Compound  Symmetry  System  Functional  Remark  ΔEf [eV/atom]  observed
rock-salt indium phosphide  -  -  SOGGA  -  -0.02  InP (F-43m): formation enthalpy = -88.7 kJ/mol (298 K)
ScCu2Ga3  P6/mmm  -  PET-OMAD-S (machine-learned potential)  -  -0.31  -
monoclinic MoTaO4  P2/m, #10  -  r2SCAN+D3(BJ)  -  -2.30  -
Co2HfSi2  I4/mmm  -  RPA@r2SCAN  -  -0.61  -
tetragonal RbKCdO2  I4mm, #107  -  vdW-DF-cx  doubtful: it includes the strain energy of another functional's geometry  -1.27  -
rhombohedral Sr2BiBr  R-3m, #166  -  mBEEF  doubtful: it includes the strain energy of another functional's geometry  -1.53  -
tetragonal Co2PtGa3  P4/mmm, #123  -  DFT-r2SCAN  -  -0.30  -
rhombohedral CuSiAsTe  R3m, #160  -  DFT-PBEsol  -  0.02  -
monoclinic InSeH  Pm, #6  -  r2SCAN+D3(BJ)  -  -0.43  -
orthorhombic Ca2AuN  Cmcm, #63  -  SG4  -  -0.73  -
Ti2Pt2CuPdAu2  P-4m2  2 + 2 superlattice  SevenNet-l3i5 (machine-learned potential)  -  -0.57  -
tetragonal SrCaGe2N2  P4mm, #99  superlattice with 1/1 periodicity  optB88-vdW  -  -0.77  -